NbAl3 (space group I4/mmm), D022 structure, under a constant hydrostatic pressure of 8 GPa, in tension along [100], other stresses relaxed, stress and strain counted from the hydrostatic state
functional: r2SCAN
strain perpendicular to both the pulling direction and [010] at 1% axial extension: -0.1 %
strain perpendicular to both the pulling direction and [010] at 2.5% axial extension: -0.3 %
strain perpendicular to both the pulling direction and [010] at 5% axial extension: -0.5 %
strain perpendicular to both the pulling direction and [010] at 7.5% axial extension: -0.6 %
strain perpendicular to both the pulling direction and [010] at 10% axial extension: -0.6 %
strain perpendicular to both the pulling direction and [010] at 12.5% axial extension: -0.6 %

Ru (space group P6<sub>3</sub>/mmc), ordered alloy with Cd substituting for 1 of 16 Ru atoms, neutral Ru15Cd cell of symmetry P-6m2, in tension along [0001], other stresses relaxed
functional: r2SCAN
remark: run without spin, though a magnetic state lies lower at the highest stress
strain perpendicular to both the pulling direction and [2-1-10] at 15% axial extension: -2.8 %
strain perpendicular to both the pulling direction and [2-1-10] at 17.5% axial extension: -3.2 %